HZO (Pc), substitutional Cr impurity at the Hf site, polar orthorhombic phase, Hf and Zr in alternate (001) planes, charge -2, spin 2, about C1 symmetry, nucleus: Zr with 7 O at 2.05 to 2.24 Å, 3.39 Å from the atom with the most spin / PBEsol on HSE06 geometries (remark: hardly checked against measurements for such a metal; the isotropic part lacks core polarization) / b(⁹¹Zr) (axial hf coupling, A∥ = a + 2b): -0.15 MHz
baddeleyite (zirconium dioxide), Cl–Ga defect pair (Cl_O–Ga_Zr), charge -1, spin 1/2, on the O site with 3 Zr at a mean 2.09 Å, about C1 symmetry, nucleus: Zr with 7 O at 2.05 to 2.30 Å, 5.64 Å from the atom with the most spin / PBEsol on HSE06 geometries (remark: hardly checked against measurements for such a metal; this charge is never the stable one; the orbital term is left out, and may be large; the isotropic part lacks core polarization) / b(⁹¹Zr) (axial hf coupling, A∥ = a + 2b): 0.56 MHz